When Ag<sub>3</sub>Zr<sub>3</sub>S<sub>8</sub> (R-3m) is calculated with r²SCAN, the formation energy is -1.17 eV/atom.
When ZnVAsO<sub>6</sub> (P-31c) is calculated with r²SCAN shifted to the HSE06 gap, the refractive index at long wavelengths is 2.40, the electronic permittivity is 5.75, the refractive index at 589 nm is 2.59, the birefringence at long wavelengths is 0.199, the birefringence at 589 nm is 0.223 and the Abbe number is 8.2.
We ran r²SCAN on Ag<sub>7</sub>ZnAl<sub>4</sub> (C2/m) and found that its width of hyperbolic range is 0.00 eV and its mean interband ε2 from 800 to 2500 nm is 22.
We ran r²SCAN on V<sub>4</sub>C<sub>2</sub>SbS (P-6m2) and found that its elastic constant (C11) is 264 GPa, its elastic constant (C12) is 114 GPa, its elastic constant (C13) is 81.1 GPa, its elastic constant (C33) is 275 GPa and its elastic constant (C44) is 61.3 GPa.
We ran r²SCAN on YCoAl<sub>4</sub> (Pmma) and found that its width of hyperbolic range is 0.00 eV and its mean interband ε2 from 800 to 2500 nm is 31.
We ran r²SCAN+U+rVV10 on LiCr<sub>3</sub>Cl<sub>8</sub> (R-3m) and found that its volume is 21.2 Å³/atom.
We ran r²SCAN on BaSr<sub>2</sub>CaPt (P4/mmm) and found that its interband ε2 (0.5 eV) is 31, its interband ε2 (0.75 eV) is 30, its interband ε2 (1 eV) is 26, its interband ε2 (1.25 eV) is 17, its interband ε2 (1.5 eV) is 13 and its interband ε2 (2 eV) is 9.6.
We ran r²SCAN + SOC on Sr<sub>2</sub>ZnN<sub>2</sub> (I4/mmm) and found that its valence spin splitting is 0.00 meV, its valence spin splitting coefficient α is 0.00 eV Å, its conduction spin splitting is 0.00 meV and its conduction spin splitting coefficient α is 0.00 eV Å.
We ran r²SCAN on Fe<sub>5</sub>IrSi<sub>2</sub> (P-4m2) and found that its absorption of a small sphere in water (400 to 700 nm) is 14 μm²/μm³ and its absorption of a small sphere in water (700 to 1350 nm) is 5.8 μm²/μm³.
When LaY<sub>2</sub>In<sub>9</sub> (P4/mmm) is calculated with r²SCAN, the states at the Fermi level is 0.46 per eV per atom.
When AcMn3Ga4O12 (Im-3) is calculated with r²SCAN+U, the mean spins with what they induce (Mn) is 4 μB.
We ran r²SCAN on BaGaO(BO<sub>3</sub>) (Pccn) and found that its shear modulus is 21.3 GPa, its Young's modulus is 57.7 GPa, its Poisson ratio is 0.36, its density is 4.26 g/cm³, its hydrostatic bulk modulus is 62.3 GPa and its universal anisotropy index is 1.6.
We ran r²SCAN on Nb5B6 (Cmmm) and found that its mean Bader charge (Nb) is 1.16 e and its mean Bader charge (B) is -0.96 e.
When Ca<sub>3</sub>Mg<sub>2</sub>Sn<sub>4</sub> (C2/m) is calculated with r²SCAN, the unscreened plasma energy of free electrons is 2.48 eV, the least unscreened plasma energy over polarisations is 1.58 eV, the lowest plasmon is 12.31 eV, the sunlight absorbed by an opaque piece is 52 %, the daylight through a 10 nm film is 18 % and the width of hyperbolic range is 0.05 eV.
When Y2HfAg (P4/mmm) is calculated with r²SCAN, the permittivity at 633 nm (ε1) is -8.4 and the permittivity at 633 nm (ε2) is 19.
We ran r²SCAN on Y2NiIr4Si3 (P-4m2) and found that its mean Bader basin volume (Y) is 14.2 Å³, its mean Bader basin volume (Ni) is 12.0 Å³, its mean Bader basin volume (Ir) is 23.2 Å³ and its mean Bader basin volume (Si) is 10.4 Å³.